Computed values

- Co-Ni-Pd compound Co$_2$Ni$_8$Pd (space group C2/m): DFT-r2SCAN bulk modulus 216 GPa